Calculated properties

| Compound | Symmetry | System | Method | Remark | Result | experiment |
|---|---|---|---|---|---|---|
| BeCd2Zn5Te8 | R3m | neutral Te vacancy (site 6 of 8), 48-atom cell, from the pure elements | DFT-HSE06 | doubtful: it includes the strain energy of another functional's geometry | formation enthalpy 3.4 eV | - |
| ZnTe | P6_422, no. 181 | - | MS-PBEl | - | calculated widest band gap in the vicinity of the Fermi level 0.614 eV; calculated HOMO-LUMO gap 0.614 eV | ZnTe (F-43m): band gap = 2.28 eV (298 K) |
| Ta2Al | I4/mcm, no. 140 | (101) surface, 9.9 Å film | WC | - | density of states within about 0.2 eV of the Fermi energy 0.850 states/eV per atom | - |
| MnAl | P4/mmm | Sc substituting for Mn, 1 in 16 | DFT-r2SCAN | doubtful: it includes the strain energy of another functional's geometry | substitution energy 0.7 eV | - |